First-principles data

Formula, Space group, Case, expt., Theory, Remark, Result
SnPd6Sb2, "P-62m, no. 189", "neutral Sb antisite on the Pd site (SbPd) (12-fold site), relative to the pure elements, supercell of 27 atoms", -, r2SCAN+SOC, doubtful: it includes the strain energy of another functional's geometry, ΔEf 2.9 eV
AlTa, "P6_3/mmc, no. 194", "neutral Ta self-interstitial (Ta_i), 36-atom cell, Ta-rich growth conditions", -, r2SCAN+SOC, doubtful, ΔEf 3.9 eV
ZnAu2Ni, "P4mm, no. 99", -, -, r2SCAN+rVV10, -, calculated bandgap 0.0 eV
ZnV2N, "R-3m, no. 166", -, -, WC, -, density of electronic states g(E) within roughly 0.4 eV on either side of the Fermi level 0.696 states/eV per atom
(11-20)-oriented Al2BPAs2 surface, "P3m1, no. 156", 7.5-Å-thick slab, -, HSE06, -, calculated bandgap 1.4 eV
Sc3Sb2Te, -, "(010)-oriented film, roughly 12 Å in thickness, a {110} face of the cubic parent, outermost antimony substituted with arsenic", -, PBEsol, -, average nearest-neighbor distance ⟨dNN⟩ 2.777 Å; height difference Δz between the highest and lowest atoms 10.18 Å; distance from a substituent to the closest unsubstituted atom of the slab 2.688 Å
Ga6Te4SeS, -, "neutral S antisite on the Te site (STe) (site 4 of 4) in a sheet, 60-atom simulation cell", -, BEEF-vdW, doubtful, ionization potential (IP) 5.6 eV
Zn2Ag2CaBa, "P-3m1, no. 164", -, -, SevenNet-l3i5 (machine-learned potential), -, formation energy -0.3 eV atom⁻¹
Ga4Zn3La2Mg, "C222, no. 21", "Ge substitutional on Ga (GeGa) (site 2 of 3), substitution level 1/12", -, r2SCAN, -, a-axis lattice constant 6.141 Å; b-axis lattice constant 6.152 Å; c 10.74 Å; average bond length at the dopant site (4 nearest neighbors) 2.588 Å; lattice volume change on a per-atom basis 0.118 %
Co7Ti4Ge6, "Im-3m, no. 229", "Ga substitutional on Co (GaCo) (6-fold site), substitution level 1/14", -, optB88-vdW, -, density of electronic states g(E) within roughly 0.4 eV on either side of the Fermi level 0.927 states/eV per atom
Cu3Ni4, "I4/mmm, no. 139", -, -, PBEsol, -, density of electronic states g(E) within roughly 0.2 eV on either side of the Fermi level 1.200 states/eV per atom; spin polarization near EF -64.73 %; Hill shear modulus 81.73 GPa; E_VRH 215.9 GPa; C11 339.9 GPa; C12 96.55 GPa
EuFe2Si2, I4/mmm, "(101) surface, 3.6 Å film", -, PET-OMat-S (machine-learned potential), -, specific surface energy 1.7 J m⁻²
RhIrMnTa, "I-4m2, no. 119", "neutral Rh antisite on the Ir site (RhIr), 32-atom simulation cell", -, HSE06, -, density of electronic states g(E) within roughly 0.4 eV on either side of the Fermi level 0.422 states/eV per atom; total spin magnetic moment of the cell 0.000 Bohr magnetons; max. atomic spin moment ms 4.177 Bohr magnetons
ZnSeF, C2, "(100) surface, 10.2 Å film", -, HSE06, -, calculated minimum direct band gap 2.263 eV
MnHfSb2, P-3m1, "(10-10) surface, 6.9 Å film", -, HSE06, doubtful: it includes the strain energy of another functional's geometry, specific surface energy 0.8 J m⁻²
Sc12InAl3, P4/mmm, "Cd substituting for Al (site 2 of 2), 1 in 6", -, GAM, -, density of electronic states g(E) within roughly 0.4 eV on either side of the Fermi level 1.370 states/eV per atom
Ni3RhLa2Si4, "P-4m2, no. 115", "neutral O at an interstitial site (O_i), relative to the pure elements, supercell of 30 atoms", -, WC, doubtful: it includes the strain energy of another functional's geometry, ΔEf -2.9 eV
LaHI2, -, "neutral H vacancy (VH) in a sheet, relative to the pure elements, supercell of 64 atoms", -, r2SCAN, -, ΔEf 1.0 eV
Sc2S3, -, "Se substitutional on S (SeS) (3-fold site) in a sheet, substitution level 1/21", -, HSEsol, -, ionization potential (IP) 7.7 eV
KNa4I5, Immm, "Cs substituting for K, 1 in 5", -, r2SCAN, -, calculated largest eigenvalue gap in the neighborhood of the Fermi level 4.285 eV; calculated energy of the lowest unoccupied state relative to the highest occupied state 4.285 eV
CdTl2GeSe4, "I-42m, no. 121", "neutral Ge antisite on the Se site (GeSe), relative to the pure elements, supercell of 32 atoms", -, PET-OMAD-S (machine-learned potential), -, ΔEf 2.3 eV
(110)-oriented Sn6GaBa2 surface, "Fm-3m, no. 225", 7.2-Å-thick slab, -, HSE06, doubtful: it includes the strain energy of another functional's geometry, specific surface energy 0.4 J m⁻²
RhFeTa4, "P4/mcc, no. 124", -, -, PBEsol, without LO-TO splitting, highest Γ-point phonon frequency 326 1/cm
Mn3Ge, "P6_3/mmc, no. 194", -, "ordered moment = 2.4 μB (D0_19, for Mn, 77 K, composition Mn3.4Ge)", PBEsol, -, density of electronic states g(E) within roughly 0.4 eV on either side of the Fermi level 1.229 states/eV per atom; spin polarization near EF 40.01 %; max. atomic spin moment ms 1.463 Bohr magnetons